First-principles data

Calculations on an In atom (bonded to 6 O; 3.66 Å from the defect) at interstitial H (charge -1; as H on metal; nearest metals Ga at 1.6 Å, Zn at 2.0 Å, Ga at 2.6 Å, Zn at 3.1 Å and In at 3.2 Å) in amorphous InGaZnO4 of low density (5.53 g/cm³) with HSE06 on r2SCAN geometries (remark: such values missed their lab check, which had only other elements; a learned potential made the glass; usually not the lowest form at this charge) yield a C_Q(¹¹⁵In) of -179 MHz.